Simulation summary

compound; space group; system; theory; remark; result
CdTe; -; Mo_Cd, 1 of 16 replaced; PBEsol; doubtful: a missing or small moment may come from starting with too little spin, or none; substitution energy 3.61 eV
Sn2Si6C7Ge; R3m, no. 160; neutral Va_Sn (site 1 of 2), cell size N_atoms = 48; LDA; -; average DOS within approximately ±0.4 eV of the Fermi level 0.164 states/eV per atom
PdNiSn2; P-3m1; (10-10) surface, 10.4 Å film; r²SCAN; -; WF 4.42 eV
K2SiAs2; Ibam, no. 72; neutral Ne_i, relative to the pure elements, supercell of 30 atoms; HSE06; doubtful: it includes the strain energy of another functional's geometry; defect formation energy 0.57 eV
YCoSb2; P4/nmm, no. 129; neutral Va_Y, relative to the pure elements, supercell of 32 atoms; PBEsol; doubtful; defect formation energy 3.68 eV
Rh2Pt7; P-31m, no. 162; Ni_Pt (next to 6 Pt and 6 Rh), 1 of 21 replaced; TM; doubtful; "average DOS within approximately ±0.4 eV of the Fermi level 1.619 states/eV per atom; M_tot per cell 0.011 μ_B"
ZrSn4S4Se6; P3m1, no. 156; neutral Va_Se (site 5 of 6), cell size N_atoms = 45; LDA; doubtful: the moment doesn't fit the electron count, so bands are partly filled on this k-mesh; "M_tot per cell 1.576 μ_B; maximum site-projected spin moment 0.470 μ_B"
AlBP2; Pmn21, no. 31; neutral Va_Al, cell size N_atoms = 32; PBEsol; -; "M_tot per cell 0.926 μ_B; maximum site-projected spin moment 0.194 μ_B"
Sr4Al2Ge2BiAs; Pm, no. 6; -; r²SCAN; -; average DOS within approximately ±0.4 eV of the Fermi level 0.198 states/eV per atom
KBaBi(11-20); P63/mmc, no. 194; film thickness 12.1 Å; GW (G0W0 from r2SCAN); -; calculated direct gap Eg,dir 0.620 eV
Ta2MoSe4Te2; P3m1, no. 156; Sb_Te (site 2 of 2), 1 of 8 replaced; rVV10; -; substitution energy 1.02 eV
Ba3Nb4O12; Im-3m, no. 229; -; r²SCAN; doubtful: the k-mesh, or the interpolation on it, may be too coarse; average DOS within approximately ±0.4 eV of the Fermi level 0.178 states/eV per atom
SmSeO3Cl; Pnma, no. 62; -; PBEsol; -; maximum site-projected spin moment 4.918 μ_B
AgAlSiO4; I-4, no. 82; -; TM; -; "calculated widest band gap in the vicinity of the Fermi level 2.195 eV; calculated energy gap between occupied and unoccupied states 2.195 eV"
La5Ag2Sn; I4/mcm; -; PBEsol; -; average DOS within approximately ±0.4 eV of the Fermi level 1.336 states/eV per atom
PtBi2; P-3m1, no. 164; Sb_Bi, x_Sb = 8.33%; HSE06; -; average DOS within approximately ±0.4 eV of the Fermi level 0.431 states/eV per atom
CaRuAsF; P4/nmm; (100) surface, 12.1 Å film; r²SCAN; -; "average nearest-neighbor distance 2.353 Å; film thickness t from the outermost nuclear positions 10.37 Å; smallest interatomic separation 2.286 Å"
pyrochlore La2Zr2O7; -; Ge_O (next to 4 La), 1 of 28 replaced; AM05; -; "calculated widest band gap in the vicinity of the Fermi level 2.173 eV; calculated energy gap between occupied and unoccupied states 1.369 eV"
NiCuAl(001); Cmcm, no. 63; film thickness 7.6 Å; PBEsol; -; WF 4.80 eV
In8GaSn6; R-3; Si substituting for In (13-fold site), 1 in 16; PBEsol; -; "lattice constant a 8.387 Å; c-axis length 18.91 Å; average distance from the dopant site to its 13 nearest neighbors 3.333 Å; relative change in volume per atom -1.359 %"
BaZnSn2; C2/c, no. 15; Cu_Zn, 1 of 8 replaced; r²SCAN; -; substitution energy 0.08 eV
KTeOF3; P21, no. 4; neutral Va_F (site 1 of 3), relative to the pure elements, supercell of 24 atoms; r²SCAN; -; defect formation energy 4.39 eV
Cs2GeBr5I; I4mm, no. 107; -; PET-OMat-S (machine-learned potential); -; bulk modulus 8 GPa
LuTlPo2; R-3m; (11-20) surface, 6.6 Å film; PBEsol; -; ionization potential (IP) 4.18 eV